Simulation summary

With rev-vdW-DF2//r2SCAN+rVV10, we obtain for the reaction O(g) → O(surface) on initially clean Al(111) after adsorption of 21.8 O atoms per nm² (surface unit cell of 0.83 nm²) (remark: r2SCAN+rVV10 missed its lab check; a rebuilt layer, which a real surface needn't reach) an avg. reaction energy, zero to current coverage of -8.02 eV.
Calculations on dissociative electron ionisation of an isolated AsF₂Br molecule giving neutral AsF₂, Br⁺ and 2 outgoing electrons with r2SCAN-D4//ωB97X-D3(BJ) (remark: not checked against measurements) yield a reaction threshold energy from thermochemistry at 0 K of 14.77 eV.
Calculations on an O atom (bonded to 1 Ga and 3 Zn; 3.51 Å from the defect) at an O vacancy holding one H (charge -1; as H on metal; the missing O was bonded to 2 Ga and 1 Zn; nearest metals Ga at 1.9 Å, Zn at 1.9 Å, Ga at 2.4 Å, Zn at 3.2 Å and Ga at 3.3 Å) in amorphous Ga-Zn mixed oxide with a molar Ga-to-Zn ratio of 1:1 with DFT (r2SCAN) (remark: such values missed their lab check; a learned potential made the glass; metals trap two of the electrons, and in HSE06 such forms are almost never as stable as charge +1) yield a ¹⁷O NMR quadrupolar coupling parameter C_Q of -2.07 MHz and an EFG asymmetry parameter η of 0.87.
With r2SCAN+rVV10, we obtain for the reaction O-H* + AlMe2(OiPr) → O-AlMe(OiPr)* + CH4 (AlMe2(OiPr) = isopropoxodimethylaluminium) at a full inhibitor layer of acetylacetone (enol) (bound by Hacac + OH* → C5H7O2* + H2O; 3.6 per nm²) on amorphous Al2O3 with 7.2 OH per nm² (1.11 nm² cell) (remark: one patch of a glass that a learned potential made; the slab has a lower form) a transition-state H–C distance (reacting atoms) of 1.15 Å, a transition-state Al–O distance (reacting atoms) of 2.75 Å, a transition-state O–H distance (reacting atoms) of 1.63 Å and a transition-state Al–C distance (reacting atoms) of 2.29 Å.
With vdW-DF2, we obtain for SiPh(OMe)3 adsorbed on Mo(110), with half a layer of O in threefold hollows (2×1) (coverage 0.55 × 10¹⁴ cm⁻², molecular state) (remark: not checked against measurements) an adsorption energy (negative if bound) of -1.19 eV.
Calculations on the surface reaction chain-C6(ads) → CCCCC(ads) + C(ads) on the Si-terminated (111) surface of CoSi₂ (chain-C6: a chain of bare carbon atoms) with harmonic transition-state theory on r2SCAN+rVV10//rev-vdW-DF2 (remark: the same calculation in rev-vdW-DF2 missed its lab check on barriers; the surface itself rearranges; a lower minimum than the products' lies just after the saddle) yield a lg(k_rev/s⁻¹) at 300 °C, site-normalised, unit coverages of 10.1.
With r2SCAN + T-matrix and Boltzmann transport, we obtain for Re_Ge in zinc-blende GeSi [F4̄3m, no. 216] (modeled as ordered, q = -1 defects at 1E20/cm³, no phonon scattering by electrons or holes) (remark: this method missed its lab check on dopants that give free carriers; the real, disordered material conducts heat much less well) a mean inverse phonon lifetime at 0.5 THz from the defect mass difference alone of 0.025 ns⁻¹, a mean inverse phonon lifetime at 1 THz from the defect mass difference alone of 0.53 ns⁻¹, a mean inverse phonon lifetime at 1.5 THz from the defect mass difference alone of 4.8 ns⁻¹, a mean inverse phonon lifetime at 2 THz from the defect mass difference alone of 58 ns⁻¹, a mean inverse phonon lifetime at 3 THz from the defect mass difference alone of 56 ns⁻¹ and a mean inverse phonon lifetime at 4 THz from the defect mass difference alone of 36 ns⁻¹.
With r2SCAN+rVV10, we obtain for a surface Al atom (bonded to 6 Ni and 4 Al, and to N of the adsorbate; 0.1 Å above the adsorbate-free surface's top heavy atom) beside intact adsorbed NO on bare NiAl (110) substrate (θ = 1.08 nm⁻²) a distance from Al to its nearest bonded Ni neighbour of 2.42 Å, a max. Al-Ni bond distance of 2.70 Å, a length of the shortest aluminum–aluminum bond of 2.93 Å, a length of the longest aluminum–aluminum bond of 2.96 Å and a length of the Al-N bond to the adsorbed species of 1.93 Å.
With HSE06 on r2SCAN geometries, we obtain for a Ga atom (bonded to 4 O; 2.88 Å from the defect) at interstitial H (charge -1; as H on metal; nearest metals In at 1.8 Å, Zn at 2.0 Å, Ga at 2.9 Å, Ga at 3.0 Å and Ga at 3.2 Å) in InGaZnO₄ (amorphous) (remark: such values missed their lab check; a learned potential made the glass; usually not the lowest form at this charge; includes a lasting rearrangement of the glass) a ⁷¹Ga NMR quadrupolar coupling parameter C_Q of 13.7 MHz.
With PBEsol + Boltzmann transport with a constant relaxation time, we obtain for Zr₃Cu₄Ge₂ (zirconium copper germanide) [P6̄2m, no. 189] (geometry optimized at the r²SCAN level) (remark: the same calculation in r2SCAN missed its lab check on Hall coefficients for a constant mean free path) a low-field Hall coefficient R0 for H ∥ a at T = 295 K of -1.69 ×10⁻¹⁰ m³/C, a RH (ordinary, B → 0, B ∥ c, T = 295 K, negative if electron-like) of 2.22 ×10⁻¹⁰ m³/C and a direction-averaged ordinary low-field Hall coefficient RH at 295 K (negative for electrons) of -0.384 ×10⁻¹⁰ m³/C.
Calculations on the reaction C2H5S* → C2H5* + S* at a full inhibitor layer of ethanethiol (bound by EtSH → C2H5S* + ½ H2; 6.1 per nm²) on bare copper(111) (1.48 nm² surface unit cell) with r2SCAN+rVV10 (remark: a surface atom is also pulled from its site) yield a QTAIM charge of the reacting Cu atom at the transition state of 0.52 e, a QTAIM charge of the reacting C atom at the transition state of -0.12 e and a QTAIM charge of the reacting S atom at the transition state of -0.59 e.
With r2SCAN+rVV10, we obtain for a surface N atom (bonded to 2 H and Si, and to Hf of the adsorbate; 0.1 Å above the adsorbate-free surface's top heavy atom) beside the adsorbed product of the step Hf-N-H* + AlMe3 → Hf-N-AlMe2* + CH4 (earlier: HfCl4 binds at N-H and loses Cl as HCl, then NH3 replaces the grafted group's Cl with NH2, releasing HCl (three times)) on β-Si₃N₄(0001) termination carrying 6.0 NH₂ + 6.0 NH per nm² (θ = 0.67 nm⁻²) (remark: the product may have lower forms) a N-H bond distance of 1.02 Å, a N-Si bond distance of 1.78 Å and a length of the N-Hf bond to the adsorbed species of 2.45 Å.
With B2GP-PLYP-D3(BJ)//ωB97X-D3(BJ), we obtain for the gas-phase dissociation Hf(OMe)4(NHMe2) → Hf(OMe)4 + HNMe2 (remark: not checked against measurements) a bond strength (BDE, 0 K) of 0.81 eV.
Calculations on an In atom (with a share of the trapped electrons; neighbours O at 2.10, 2.14, 2.39 and 2.49 Å; nearest metal Ga at 2.75 Å; 1.9 Å from the defect) at an O vacancy (charge 0; the missing O was bonded to 2 In and 1 Ga; nearest metals Ga at 1.6 Å, In at 1.9 Å, In at 2.4 Å, Ga at 3.0 Å and Ga at 3.4 Å) in amorphous In-Ga mixed oxide with a molar In-to-Ga ratio of 1:2 with HSE06 on r2SCAN geometries (remark: such values missed their lab check, which had only other elements; a learned potential made the glass) yield an indium-115 quadrupolar coupling C_Q of -387 MHz and an EFG asymmetry parameter η of 0.71.
Calculations on the sublimation Zn2(C10H24N3O)2(Et)2(s) → Zn2(C10H24N3O)2(Et)2(g) (C10H24N3O has SMILES CN(C)CC([O-])(CN(C)C)CN(C)C) (molecular solid, P1̄, 1 f.u. per primitive cell) with r2SCAN-D4//rev-vdW-DF2 (remark: the same calculation in rev-vdW-DF2 missed its lab check on differences between like compounds) yield a static sublimation energy without vibrational contributions of 156.9 kJ/mol, a sublimation enthalpy ΔH_sub at 298 K of 153.9 kJ/mol and a D4 vdW part of the vibrationless sublimation energy of 104.8 kJ/mol.
With DFT (r2SCAN), we obtain for H_i defect in amorphous In-Zn oxide, cation ratio In:Zn = 1:5 (averaged over O sites with 1 In + 2 Zn neighbours) (remark: a learned potential made the glass; not checked against measurements) an E − ⟨E⟩ over O sites at q = +1 of -0.25 eV.
Calculations on the gas-phase dissociative electron attachment e⁻ + ZnEt(iPr) → Zn(iPr) + C2H5⁻ with B2GP-PLYP-D3(BJ)//ωB97X-D3(BJ) (remark: not checked against measurements) yield a reaction threshold energy from thermochemistry at 0 K of 2.99 eV.
With CCSD(T)//ωB97X-D3(BJ), we obtain for gaseous Te(iPr) (name: isopropyltellurium) (remark: not checked against measurements) an anion VDE of 1.80 eV.
With detailed balance with unit sticking on optB88-vdW//rev-vdW-DF2, we obtain for CH3I adsorbed on Si-terminated MnP-type RhSi(011) (axes b < a < c) (remark: the same calculation in rev-vdW-DF2 missed its lab check on binding energies) a log10 of the rate constant for desorption in s⁻¹ at 200 °C of 8.0, a log10 of the rate constant for desorption in s⁻¹ at 300 °C of 9.2 and a log10 of the rate constant for desorption in s⁻¹ at 400 °C of 9.9.
Calculations on an O atom (bonded to 2 In and 1 Ga at 1.87 to 2.14 Å) in a-In–Ga–Zn–O with cation ratio In:Ga:Zn = 2:1:1 (defect-free quenched configuration #6) with r2SCAN with semicore states (remark: such values missed their lab check; a learned potential made the glass) yield a ¹⁷O NMR quadrupolar coupling parameter C_Q of 5.04 MHz.
Calculations on an extra lead atom in fluorosilicate glass (SiOF) with F content of 7% (in the 0 charge state, mean over the most stable site of each cell) with HSE06 on r2SCAN geometries (remark: not checked against measurements; the glass is a bond-switching model) yield a solution energy referenced to the isolated Pb atom of 0.12 eV.
With rev-vdW-DF2, we obtain for an isolated Si adatom on graphene (remark: the same calculation in r2SCAN+rVV10 missed its lab check on barriers) an Ed (hopping, easiest direction) of 0.065 eV.
With ωB97M-V//ωB97X-D3(BJ), we obtain for gaseous SOCl⁺ (cation of: chlorooxosulfur) a ground-state spin multiplicity (2S + 1) of 1.
Calculations on an O atom (bonded to 1 Ga and 3 Zn at 1.87 to 2.23 Å) in a-In–Ga–Zn–O with cation ratio In:Ga:Zn = 1:1:2 (defect-free quenched configuration #1) with DFT (r2SCAN) (remark: such values missed their lab check; a learned potential made the glass) yield a ¹⁷O NMR quadrupolar coupling parameter C_Q of -3.12 MHz and an EFG asymmetry parameter η of 0.61.
With DD-RSH-CAM, we obtain for K_Hf in monoclinic HfO₂ a shortest K–O bond length, q = +1 of 2.32 Å, a magnitude of the K displacement from its lattice site for defect charge +1 of 0.90 Å, a shortest K–O bond length, q = 0 of 2.29 Å, a magnitude of the K displacement from its lattice site for defect charge 0 of 0.22 Å, a shortest K–O bond length, q = -1 of 2.31 Å and a magnitude of the K displacement from its lattice site for defect charge -1 of 0.19 Å.
With B2GP-PLYP-D3(BJ)//ωB97X-D3(BJ), we obtain for the gas-phase dissociative electron attachment e⁻ + BEtCl2 → BEtCl⁻ + Cl (remark: not checked against measurements) a reaction threshold energy from thermochemistry at 0 K of 4.57 eV.
With r2SCAN-D4//ωB97X-D3(BJ), we obtain for the gas-phase ion-pair formation e⁻ + SiCl3(NMe2) → SiCl2(NMe2)⁺ + Cl⁻ + e⁻ (remark: not checked against measurements) a reaction threshold energy from thermochemistry at 0 K of 7.76 eV.
With B3LYP-D4/C-PCM, we obtain for the first transition state in the aqueous oxidation of the Si-H bond of SiH2(GeH3)-H (a cluster model of SiGe) by HO2⁻ (3 further explicit waters, etchant at 1 mol/L, multistep oxidation; at this point: Si-O forms) a Si–H(leaving group) distance of 1.483 Å, a magnitude of the imaginary wavenumber of 52 cm⁻¹, a silicon–oxygen separation along the forming bond of 2.455 Å and an angle between the forming bond and the leaving-group bond of 79 deg.
With HISS, we obtain for N on O's site in amorphous In-Zn oxide (In:Zn = 2:1) (at an O site originally bonded to In at 2.09 Å, In at 2.22 Å, In at 2.25 Å, Zn at 2.47 Å, Fermi level at the conduction band minimum, against ½N2 and ½O2) (remark: a learned potential made the glass; not checked against measurements, and a related check on crystals missed; one site in one model; includes a lasting rearrangement of the glass) a defect formation energy E^f[X^q] for q = -1 of 3.53 eV.
Calculations on WZ Al₀.₆₇Sc₀.₃₃N(0001) between Zr-terminated ZrB₂(0001) plates with no voltage across them (8 cation layers, cation-ordered alloy with the minority species in zigzag chains, AlB₂-structured ZrB₂ strained into lattice match with the film, sharp-interface monodomain model) with LDA on r2SCAN+rVV10 geometries (remark: the same calculation in HSE06 missed its lab check; carriers spilled into the film in r2SCAN+rVV10, so barriers and fields reflect a pinned band edge, not the interface) yield an n-type SBH (polarization away from the interface) of -0.37 eV, an electron SBH at the interface on the head side of the polarization vector of 0.92 eV, a Φp (P pointing away from the interface) of 3.26 eV and a hole barrier height for polarization directed toward the interface of 1.98 eV.
With PBEsol ΔSCF on r2SCAN geometries, we obtain for the (Ta_Sn–Al_Sn) defect complex in tetragonal rutile SnO₂ (charge 0, atom: Ta with 6 O at 1.95 to 2.07 Å, part of the defect) (remark: such values missed their lab check, which had only other elements; the frozen core may make Ta's shifts 10 to 20% too large) a Ta 4f binding energy minus that of tantalum substituting for tin in charge state +1 of -0.42 eV.
Calculations on gaseous GeHMeCl (name: chlorohydrido(methyl)germanium) with ωB97M-V//ωB97X-D3(BJ) yield a Ge 4p character of the vertically ionized orbital of 54 %, a Ge 4s character of the vertically ionized orbital of 14 %, a Cl 3p character of the vertically ionized orbital of 13 %, a H 1s character of the vertically ionized orbital of 8 %, a C 2p character of the vertically ionized orbital of 7 % and an RMS radius of the orbital vacated by vertical ionization of 1.8 Å.